First-principles data

Compound, System, Method, Work function Φ [eV]
In3 Zr1, "(100)-oriented film, approx. thickness 11 Å, Mg instead of the outermost In", r²SCAN, 3.89